Simulation summary

According to r2SCAN+rVV10, LaBiSb (I4/mmm) has a formation energy of -0.86 eV per atom.